DFT results

formula  space group  system  theory  remark  result
amorphous In-Ga-Zn-O (In:Ga:Zn = 5:1:6)  -  Zn atom (bonded to 3 O and 1 H; to 4 O without the defect; 1.72 Å from the defect) at an O vacancy holding one H (charge -1; as H on metal; the missing O was bonded to 1 In, 1 Ga and 1 Zn; nearest metals In at 1.7 Å, In at 2.0 Å, In at 2.3 Å, Zn at 2.3 Å and Zn at 3.7 Å)  HSE06 on r2SCAN geometries  such values missed their lab check; a learned potential made the glass; the structure isn't a minimum in HSE06; metals trap two of the electrons, and in HSE06 such forms are almost never as stable as charge +1  C_Q (e²qQ/h) of ⁶⁷Zn 34.0 MHz
organosilicate glass (SiCOH) with one methyl group to three Si (modelled as Si30C10O55H30)  -  one He atom, at one cell's bottleneck, in a ring of 13 Si and 13 O atoms, centred 1.6 Å from the nearest atom of the undisturbed glass, closest contact He to H 2.15 Å, at the transition state  r2SCAN+rVV10  the glass is a bond-switching model  highest harmonic frequency of the guest (host atoms fixed) 320 cm-1; harmonic vibrational frequency of the guest's 2nd highest mode with the glass atoms frozen 220 cm-1
amorphous InGaZnO4 of low density (5.24 g/cm³)  -  O atom (bonded to 2 In and 1 Zn; 2.88 Å from the defect) at interstitial H (charge -1; as H on metal; nearest metals In at 1.8 Å, In at 2.9 Å, Zn at 3.3 Å, In at 3.4 Å and Zn at 3.5 Å)  HSE06 on r2SCAN geometries  such values missed their lab check; a learned potential made the glass; usually not the lowest form at this charge  ¹⁷O NMR quadrupolar coupling parameter C_Q 4.34 MHz
amorphous In-Zn-O with In:Zn = 1:2  -  O atom (bonded to 3 In; 1.83 Å from the defect) at interstitial H (charge +1; as a hydroxyl; nearest metals Zn at 2.5 Å, Zn at 2.5 Å, In at 2.7 Å, In at 2.9 Å and Zn at 3.1 Å)  HSE06 on r2SCAN geometries  such values missed their lab check; a learned potential made the glass; includes a lasting rearrangement of the glass  ¹⁷O NMR quadrupolar coupling parameter C_Q 3.10 MHz
gas-phase reaction GeMe3(OEt) → GeMe3(OH) + C2H4  -  -  CCSD(T)//PBE0-D3(BJ)  not checked against measurements  298 K reaction enthalpy 53.4 kJ mol⁻¹
gas-phase dissociative electron attachment e⁻ + TeH(NHMe) → Te(NHMe) + H⁻  -  -  B2GP-PLYP-D3(BJ)//ωB97X-D3(BJ)  not checked against measurements  0 K thermochemical threshold energy 1.94 eV
bare W(110) versus amorphous Si3N4 with 4.3 NH2 and 4.3 NH per nm²  -  initial uptake of tetrakis(dimethylamido)hafnium after the inhibitor butanoic acid (100 Pa; a full layer wherever it stays), precursor at 10 Pa  transition-state theory on optB88-vdW//r2SCAN+rVV10 (no better than guessing on published processes)  r2SCAN+rVV10 missed its lab check on sticking probabilities; first steps on ideal surfaces, not a film's selectivity; one patch of a glass that a learned potential made; the limits are for a further step that takes 1 s or no time; the slab has a lower form; this approach missed its lab check on selectivity; uptake on Si3N4 may be too low; uptake on W(110) is rough  lower bound on log10 of the ratio of uptake rates, W(110) to Si$_3$N$_4$, at 150 °C 52.5; lower bound on log10 of the ratio of uptake rates, W(110) to Si$_3$N$_4$, at 250 °C 42.5; lower bound on log10 of the ratio of uptake rates, W(110) to Si$_3$N$_4$, at 350 °C 35.6; upper limit of log10 of the uptake rate on W(110) over that on Si$_3$N$_4$ at 150 °C 54.8; upper limit of log10 of the uptake rate on W(110) over that on Si$_3$N$_4$ at 250 °C 44.3; upper limit of log10 of the uptake rate on W(110) over that on Si$_3$N$_4$ at 350 °C 37.2
Ca-alloyed SrTiO$_3$ perovskite with 4 Ca on the Sr sublattice per 8 formula units  -  one quasi-random cell, (001) film at -2% biaxial strain, space group P42mc, pseudocubic axes a ≤ b, single domain at 0 K and fixed strain  PBEsol  the same calculation in r2SCAN+rVV10 missed its lab check; the perovskite cell's tilts and polarity may come from its cation order; for one orientation of the dopants; the cell is polar, so this may be a frozen ferroelectric's response; omits the quantum motion that keeps real SrTiO3 non-polar  through-thickness large-signal dielectric constant κ for a ±1 MV/cm field swing 34.0; out-of-plane ΔP at 1 MV/cm (stiffer polarity) 2.89 μC/cm²; electrostatic energy density stored at 1 MV/cm in the dielectrically stiffer direction along the film normal 1.43 J/cm³
reaction MoOCl4(g) + 3 HCOOH(g) → Mo(s) + 3 CO2(g) + 4 HCl(g) + H2O(g)  -  -  r2SCAN+rVV10//rev-vdW-DF2  this method missed its lab check, putting depositions too far uphill  reaction energy without zero-point or thermal corrections 0.90 eV; reaction free energy at 200 °C with each gas at 1 bar -1.88 eV; reaction free energy at 300 °C with each gas at 1 bar -2.38 eV; reaction free energy at 400 °C with each gas at 1 bar -2.89 eV
amorphous SiO$_2$ with 4.1 OH per 100 Å² of surface  -  reaction CH3O3S* + H2O → MeSO3H + OH* at a full inhibitor layer of methanesulfonic acid (bound by MeSO3H + OH* → CH3SO3* + H2O; 3.4 per nm²), 1.45 nm² supercell, gas pressure 10 Pa  transition-state theory on rev-vdW-DF2//r2SCAN+rVV10  r2SCAN+rVV10 missed its lab check on layers' densities and losses; one patch of a glass that a learned potential made; the loss may only thin the layer; the slab has a lower form  log10 of the net rate per site in s⁻¹ at 150 °C, ignoring competing reactions -5.4; log10 of the net rate per site in s⁻¹ at 250 °C, ignoring competing reactions -4.4; log10 of the net rate per site in s⁻¹ at 350 °C, ignoring competing reactions -3.7; log10 of the net rate per site in s⁻¹ at 450 °C, ignoring competing reactions -3.2
initially bare TiN(100), then modified (N replaced by 3 F: 5.6 per nm²)  -  recoil ejection of F from the surface, kick along the outward normal to the F atom, which has 1 F-Ti bond to the surface and lies 0.02 Å below the highest atom, 0.71 nm² cell at 0 K  RPBE on r2SCAN geometries  not checked against measurements  vertical dissociation energy for removing a neutral fluorine atom at fixed geometry 5.95 eV
Br-covered Ru(0001) (1.0 Br atoms per nm² on the terrace)  -  etch step *Ru + *Br → RuBr(g) (the Ru is an adatom, and takes Br from the terrace), 1.01 nm² surface cell  rev-vdW-DF2//r2SCAN+rVV10  not checked against measurements; the open-shell product is less sure  overall barrier height with desorption, max(E$_j$ − E$_i$) for state j after state i 6.04 eV
monoclinic HfO$_2$  -  arsenic atom occupying an oxygen lattice site, charge +2, spin 1/2, on the O site with 3 Hf at a mean 2.08 Å, about C1 symmetry, nucleus: Hf with 6 O at 2.02 to 2.29 Å and 1 As at 2.83 Å, 2.83 Å from the atom with the most spin  DD-PBE0 on HSE06 geometries  this charge is never the stable one; the isotropic part lacks core polarization  A$_{iso}$(¹⁷⁷Hf) 62.6 MHz; axial part (A∥ − A$_{iso}$)/2 of the ¹⁷⁷Hf hyperfine tensor 9.58 MHz
gas-phase dissociative ionization e⁻ + GeH3(tBu) → GeH3⁺ + tBu + 2 e⁻  -  -  r2SCAN-D4//ωB97X-D3(BJ)  not checked against measurements  0 K thermochemical threshold energy 10.78 eV
zinc blende InAs  F$\bar{4}$3m, no. 216  chlorine atom occupying an arsenic lattice site, q = +2  PBEsol  -  nearest-neighbor Cl–In distance (4 In atoms) 2.91 Å
a single Cu adatom on bare InP(110)  -  unreacted with the surface  rev-vdW-DF2  the same calculation in r2SCAN+rVV10 missed its lab check; an atom lies within the surface  energy gain on adsorption of an isolated atom, E(slab) + E(free atom) − E(adatom/slab) 2.30 eV
P solute atom at the Σ9 (114) symmetric tilt grain boundary about the [1$\bar{1}$0] axis in body-centred cubic W  -  areal solute density 1/0.85 nm⁻²  RPBE  the same calculation in r2SCAN missed its lab check  lowest segregation energy, referenced to a substitutional site in bulk W (negative values favour segregation) -2.75 eV
4H-SiC  P63mc  Rh on Si's site, on the 2b site with 4 C neighbours at a mean 1.89 Å  r2SCAN  the spin is unsure  number of unpaired electrons per defect of charge +1 0.0; number of unpaired electrons per defect of charge 0 1; number of unpaired electrons per defect of charge -1 2; number of unpaired electrons per defect of charge -2 3; on-site magnetic moment of Rh in the 0 charge state, integrated over the PAW sphere 0.41 μ_B; on-site magnetic moment of Rh in the -1 charge state, integrated over the PAW sphere 0.84 μ_B
one N atom replacing one O atom in amorphous In-Ga-Zn oxide (In:Ga:Zn atomic ratio 3:2:1)  -  O site with bonds of 1.89 Å to Ga, 1.94 Å to Zn, and 2.18 and 2.49 Å to In before substitution  HSE06 (relaxed in HSE06)  a learned potential made the glass; not checked against measurements, and a related check on crystals missed; the RPA puts such levels lower in energy; one site in one model  E$_c$ − ε(+/-) 0.99 eV
gas-phase reaction Y(NEt2)3 → YH(NEt2)2 + EtN=CHMe  -  -  PBE0-D3(BJ)  -  imaginary frequency of the transition state (absolute value) 230 cm-1; d$_{TS}$(C-H), breaking bond 2.232 Å; d$_{TS}$(Y-N), breaking bond 2.379 Å; Y-H distance of the forming bond at the TS 2.082 Å
H-terminated Si(001)-(2×1)  -  reaction H* + H* → H2(g) (recombinative desorption) with one atom from each of two neighbouring top atoms that aren't dimerised (SiH-H and GeH-H), 2.36 nm² surface cell  transition-state theory on RPBE//r2SCAN+rVV10  r2SCAN+rVV10 missed its lab check on barriers; a lower path may exist  log10 of the rate coefficient for crossing the barrier, in s⁻¹, at 400 °C -2.9; log10 of the rate coefficient for crossing the barrier, in s⁻¹, at 600 °C 0.9; log10 of the rate coefficient for crossing the barrier, in s⁻¹, at 800 °C 3.3; log10 of the rate coefficient for crossing the barrier, in s⁻¹, at 1000 °C 4.9
amorphous In-Ga-Zn oxide (In:Ga:Zn = 4:1:1)  -  O atom (bonded to 4 In; 3.62 Å from the defect) at interstitial H (charge -1; as a hydroxyl; nearest metals In at 2.4 Å, Zn at 2.5 Å, In at 2.5 Å, In at 2.8 Å and In at 2.9 Å)  HSE06 on r2SCAN geometries  such values missed their lab check; a learned potential made the glass; metals trap two of the electrons, and in HSE06 such forms are almost never as stable as charge +1; includes a lasting rearrangement of the glass  ¹⁷O NMR quadrupolar coupling parameter C_Q 2.88 MHz
Rh(CH3)Cl2 adsorbed on Al/Rh-terminated RhAl(110)  -  -  RPBE//rev-vdW-DF2  the same calculation in rev-vdW-DF2 missed its lab check  E$_{form}$ using solid Rh and CH$_4$, HCl and H$_2$ gases as references 0.20 eV
a 5-layer stack of WS2 in AbA BcB AbA BcB CaC stacking  -  sites lettered from the bottom, anions in capitals  LDA  not checked against measurements  E$_{VBM}$ − E$_{vac}$ (top side) -5.378 eV; CBM vs. vacuum (top surface) -4.419 eV
amorphous In-Ga-Zn-O (In:Ga:Zn = 2:3:1)  -  Ga atom (bonded to 4 O; 3.26 Å from the defect) at interstitial H (charge -1; as a hydroxyl; nearest metals Zn at 2.4 Å, In at 2.5 Å, In at 2.5 Å, In at 2.6 Å and In at 2.9 Å)  HSE06 on r2SCAN geometries  such values missed their lab check; a learned potential made the glass; metals trap two of the electrons, and in HSE06 such forms are almost never as stable as charge +1; includes a lasting rearrangement of the glass; the sign means little, as η is near 1  gallium-71 quadrupolar coupling C_Q -10.3 MHz
3C-SiC (F-43m) with B on 0.926% of the C sites (4.5×10²⁰ cm⁻³)  -  periodic array of neutral dopants, at the undoped r2SCAN lattice, no spin-orbit coupling  TASK on r2SCAN geometries  not checked against measurements; its carriers are neither clearly free nor bound; the valence band edge is ill-defined  computed ⟨E⟩ − E$_v$ of the minority-spin impurity band in the bandgap 0.15 eV; computed bottom of the in-gap minority-spin impurity band, measured from the valence band maximum 0.00 eV; computed highest energy of the dopant-induced gap band in the minority spin channel with respect to the VBM 0.25 eV; occupation of the minority-spin impurity band in the band gap 68 %; projection of the spin-down (minority) in-gap impurity band onto the B atom 17 %; degree of localisation of the minority-spin in-gap impurity band on the atoms neighbouring B 17 %
monoclinic ZrO$_2$($\bar{1}$11), hydroxylated (4.5 bridging OH per nm²)  -  reaction O-H* + Ru(tmm)(CO)3 → O-Ru(CO)3(tmm·H)* (Ru(tmm)(CO)3 = tricarbonyl(trimethylenemethane)ruthenium) at a full inhibitor layer of acetic acid (bound by AcOH + OH* → C2H3O2* + H2O; 4.5 per nm²), less one molecule per cell,, 1.33 nm² supercell  HSE06-D3(BJ)//r2SCAN+rVV10  not checked against measurements  transition-state energy relative to the separated reactants 1.15 eV; activation barrier from the adsorbed state 2.15 eV; ΔE‡ shift of the TS level by the inhibitor (inhibited − uninhibited, best site on each) 0.96 eV; ΔE$_{rxn}$ (separated reactants → adsorbed products) 0.26 eV
amorphous In-Zn-O with In:Zn = 5:1  -  In atom (bonded to 6 O at 2.10 to 2.30 Å), quenched sample no. 1, free of defects  r2SCAN  such values missed their lab check, which had only other elements; a learned potential made the glass  ¹¹⁵In nuclear quadrupole coupling constant (C_Q) -174 MHz; η (EFG) 0.82
aqueous cleavage of the Hf-O bond of Hf(OH)3-OZr(OH)3 (a cluster model of doped or mixed HfO2) by F⁻  -  with 3 extra explicit water molecules and 1 M etchant, route where the new group first attaches to the metal  ωB97M-V/SMD//B3LYP-D4  this method missed its lab check; includes the metal's uptake of water; the metal may hold too few waters; forms with a further bridge, which can be much lower, were left out  relative Gibbs energy of the post-reaction complex (25 °C, separated reactants as zero) -73.1 kJ mol⁻¹
amorphous Si3N4 with 4.3 NH2 and 4.3 NH per nm², carrying the product of RuO4 → RuO4* (with new covalent bonds)  -  reaction RuO2(μ-O)2* + H2 → RuHO(OH)(μ-O)2*, 1.16 nm² supercell, gas pressure 10 Pa  transition-state theory on HSE06-D3(BJ)//r2SCAN+rVV10  not checked against measurements; a spin crossing wasn't calculated; its edge-sharing tetrahedra may be unusually reactive; one patch of a glass that a learned potential made; the precursor's own reaction is doubtful; the slab has a lower form; with estimated vibrations  log10(k/s⁻¹) from the adsorbed state at 250 °C 4.2
a shorted capacitor of polar (Pca21) Hf0.5Zr0.5O2 (111) between Ru(0001) electrodes  -  6 cation planes thick, ordered alloy, hcp Ru strained to fit the film, abrupt single-domain model, polarization counted from cubic fluorite, with 1/2 H added for each outermost cation at its top interface, polarized away from the top interface  r2SCAN+rVV10  not checked against measurements; includes any change in the interface's reconstruction  energy change from the stoichiometric interface (relative to H2 at 0 K, uncorrected) -0.31 eV per H added
reaction Co(iPr-amd)* → Co* + iPr-amd* on Al/Co-terminated CoAl(110)  -  iPr-amd: N,N'-diisopropylacetamidinate  rev-vdW-DF2  -  d$_{TS}$(Co-N), breaking bond 2.45 Å; imaginary frequency of the transition state (magnitude, rigid slab) 48 cm-1; net Bader charge of the adsorbate at the transition state -0.93 e; ΔE$_{ZPE}$‡ for the forward reaction 0.01 eV